{"compound": "the aqueous cleavage of the Hf-O bond of HfF3-OSi(OH)3 (a cluster model of a silicate of Hf) by HF with H3O⁺", "system": "3 further explicit waters, etchant at 1 mol/L, its parts already together, a path on which the metal first binds the new group", "method": "LC-ωPBE-D3(BJ)/SMD//B3LYP-D4", "remark": "this method missed its lab check; the change with temperature is unreliable; B3LYP-D4 and ωB97M-V disagree, so the saddle may be misplaced; the metal has fewer neighbors than in many solids, so may react far more easily than its film; the metal may hold too few waters; ωB97M-V's barriers on metals are below measured ones; forms with a further bridge, which can be much lower, were left out", "log10 k (Eyring, per bond, k in s⁻¹, 80 °C, 1 M preassociated etchant)": 7.5}
{"compound": "β-phase Ga2O3 (010) facet with a hydroxyl layer of 5.8 terminally bound and 5.8 bridge-bonded OH per nm²", "system": "adsorbed product of the step O-GaMe2* + H2O → O-GaMe(OH)* + CH4 (earlier: GaMe3 binds at O-H and loses Me as CH4), adsorbate coverage of 0.73 per nm²", "method": "r2SCAN on r2SCAN+rVV10 geometries", "remark": "the product may have lower forms", "vacuum-level shift upon adsorption (vs. the adsorbate-free surface) [eV]": -0.28}
{"compound": "α-Al2O3", "space_group": "R-3c", "system": "Zn on Al's site next to Zn on Al's site, charge 0, spin 1, about Ci symmetry, nucleus: Al with 6 O at 1.84 to 2.00 Å, 1.85 Å from the atom with the most spin, mean of 2 alike", "method": "HSE", "remark": "HSE06, which gave the structure, may spread the hole too far", "quadrupole coupling constant CQ(²⁷Al) [MHz]": 2.30, "EFG asymmetry (Vxx − Vyy)/Vzz": 0.49, "Voronoi spin population of the atom [electrons]": -0.005, "Ns↑ − Ns↓ in the atom's PAW sphere [electrons]": -0.002, "spin-up minus spin-down p occupation in the atom's PAW sphere [electrons]": -0.004, "d-projected spin magnetization within the atom's PAW sphere [electrons]": -0.001}
{"compound": "BaF2 bulk", "space_group": "Fm-3m", "system": "etch reaction BaF2(s) + 2 HCl(g) → BaCl2(g) + 2 HF(g)", "method": "r2SCAN+rVV10", "overall energy of reaction per atom etched [eV]": 3.56}